First-principles data

The reaction O-H* + Hf(MeCp)2Me(OMe) → O-Hf(MeCp)2Me* + MeOH (Hf(MeCp)2Me(OMe) = methoxo(methyl)bis(methylcyclopentadienyl)hafnium) at a full inhibitor layer of (dimethylamino)trimethylsilane (bound by SiMe3(NMe2) + H* → SiC3H9* + C2H7N; 2.8 per nm²) on amorphous SiO2 with 4.1 OH per nm² (1.45 nm² cell, gas at 10 Pa) was studied in transition-state theory on rev-vdW-DF2//r2SCAN+rVV10 (remark: not checked against measurements; a higher saddle may lie on the way; a spectator ligand has slipped on or left its metal; one patch of a glass that a learned potential made; the slab has a lower form; with estimated vibrations), where its log10 of the reverse rate constant in s⁻¹ at 250 °C equals 11.7.
an adsorbed Ge monomer on clean θ-TaN(0001) (Ta-terminated) was studied in transition-state theory on RPBE with rev-vdW-DF2's prefactor (remark: the same calculation in r2SCAN+rVV10 missed its lab check on barriers), where its hopping rate per path in the easiest direction at 25 °C equals 1.4e+07 s⁻¹, its hopping rate per path in the easiest direction at 100 °C equals 1.6e+08 s⁻¹, its hopping rate per path in the easiest direction at 250 °C equals 2.7e+09 s⁻¹ and its hopping rate per path in the easiest direction at 400 °C equals 1.3e+10 s⁻¹.
the reaction CH2CH(CH)O* → CH2CH(C)O* + H* on Mo(111) was studied in rev-vdW-DF2, where its r(C···H) of the scissile bond in the transition structure equals 1.56 Å, its magnitude of the TS imaginary frequency with the slab atoms held fixed equals 911 1/cm, its net Bader charge of the adsorbate at the transition state equals -2.07 e and its zero-point energy correction to the forward activation energy equals -0.13 eV.
tetragonal (P42/nmc) ZrO2 with Ge on 12.5% of the cation sites (stress-free, one quasi-random Zr28Ge4O64 cell) was studied in DFT-LDA (remark: not checked against measurements; the tetragonal cell is distorted, and is tetragonal only on average), where its mean electronic dielectric constant equals 5.42.
Within ωB97M-V//ωB97X-D3(BJ), the gas-phase dissociation MoOCl(NMe2)⁻ → MoOCl⁻ + NMe2 (remark: not checked against measurements; a ground state's spin is unsure) is found to have a ΔE of dissociation at 0 K of 3.23 eV.
Within r2SCAN with HSE06 band edges, Mo incorporated on the Al sublattice (MoAl) in wurtzite AlN (remark: less sure for a partly filled d or f shell; an unsure finite-size correction; the host's gap may be too narrow) is found to have a (2+/3+) defect level above the top of the valence band of 1.24 eV and a (2+/3+) defect level below the bottom of the conduction band of 4.36 eV.
An O atom (bonded to 4 In at 2.09 to 2.45 Å) in amorphous indium zinc oxide with an atomic In:Zn ratio of 1:1 (melt-quench model no. 3, without defects) was studied in LAK on r2SCAN geometries (remark: such values missed their lab check; a learned potential made the glass), where its ¹⁷O C_Q equals -2.06 MHz.
Within ωB97M-V/SMD//B3LYP-D4 with no outer waters, [Ti(C2H3O3)(OH)3(H2O)](aq) (distorted octahedral, singlet, ligand bound by 1 alcohol OH and 1 carboxyl O, protonated at coordinated alcohol O; ligand, in any protonation state: glycolate) is found to have a net atomic charge of titanium from intrinsic atomic orbitals of 1.48 e, an intrinsic atomic orbital charge on the glycolate ligand of -0.50 e, an average intrinsic atomic orbital (IAO) charge per OH ligand of -0.37 e, a net charge of the inner-sphere water molecule in the intrinsic atomic orbital basis of 0.14 e and an IAO partial charge of the most positively charged hydrogen atom of 0.435 e.
Within ωB97X-D3(BJ), gaseous C2HF⁻ (doublet, anion of: fluoroacetylene) (remark: the ion is at best metastable) is found to have a C–H bond length of 1.089 Å, a C–C separation of 1.296 Å and a C–F bond length of 1.408 Å.
gaseous AlCl(OMe) (name: chloro(methoxo)aluminium) was studied in r2SCAN-D4//ωB97X-D3(BJ) (remark: not checked against measurements), where its vertical ionization energy equals 8.71 eV, its adiabatic IE equals 7.46 eV, its vertical electron affinity equals 1.27 eV, its adiabatic electron affinity equals 1.74 eV and its VDE of the anion equals 2.22 eV.
Within r2SCAN+rVV10, SiH2I2 adsorbed on amorphous Al2O3 with 7.2 OH per nm² (coverage 0.90 per nm², intact) (remark: partly dissociated, with a bond stretched by over 18%; one small patch, and a learned potential made the glass; the surface is metastable, as it has a lower form; a bond of the surface opens) is found to have a d_min(Si_ads-O_surf) of 1.80 Å, a shortest H···I hydrogen-bond distance (surface O-H donor) of 2.51 Å, a maximum change in I–Si bond length upon adsorption of 0.565 Å and a maximum change in Si–H bond length upon adsorption of -0.008 Å.
Within CCSD(T)//ωB97X-D3(BJ), the gas-phase dissociative ionization e⁻ + C5Me5 → C9H12 (SMILES CC1=C(C)C(C)=C(C)[C]1) + CH3⁺ + 2 e⁻ (parent molecule: pentamethylcyclopentadienyl radical) (remark: not checked against measurements) is found to have a 0 K thermochemical limit for the reaction of 14.27 eV.
An In atom (bonded to 5 O; 2.63 Å from the defect) at interstitial H (charge +1; as a hydroxyl; nearest metals Zn at 2.2 Å, In at 2.5 Å, In at 2.6 Å, In at 2.7 Å and In at 2.9 Å) in amorphous mixed oxide of indium, gallium and zinc in the atomic proportions 10:1:1 was studied in LAK on r2SCAN geometries (remark: such values missed their lab check, which had only other elements; a learned potential made the glass), where its C_Q(¹¹⁵In) equals -242 MHz.
gaseous Al(NHSi(NH2)3)(CH3)2 was studied in ωB97X-D3(BJ), where its permanent dipole moment equals 3.90 D.
Within transition-state theory on r2SCAN+rVV10, the reaction Cl* + SiMe3(NMe2) → NMe2* + SiMe3Cl (SiMe3(NMe2) = (dimethylamino)trimethylsilane) on β-Si3N4(0001) (surface coverage per nm²: 6.0 Cl, 6.0 NH) (supercell area 1.50 nm², p_gas = 10 Pa) (remark: this method missed its lab check on sticking probabilities; the saddle covers only part of the step) is found to have a log10(net TOF / s⁻¹) at 150 °C, without competing reactions of -44.6, a log10(net TOF / s⁻¹) at 250 °C, without competing reactions of -36.9, a log10(net TOF / s⁻¹) at 350 °C, without competing reactions of -31.7 and a log10(net TOF / s⁻¹) at 450 °C, without competing reactions of -27.9.
diffusion of the Sc vacancy along the Σ5 (310)[001] symmetric tilt grain boundary in L12 Al3Sc was studied in RPBE (remark: not checked against measurements), where its segregation energy of the defect from the Al3Sc lattice interior (negative = trapped at the boundary) equals -0.34 eV.